Crystal; Case; Functional; Remark; Defect charge q stable over the whole Si0.25Ge0.75 bandgap [e]
O vacancy with added 2 F near the interface of SiO2 on relaxed Si0.25Ge0.75(001); 0.0 Å from interface 1 on the amorphous SiO2 side; HSE06; "one site in one model; shallow levels aren't counted"; 0.00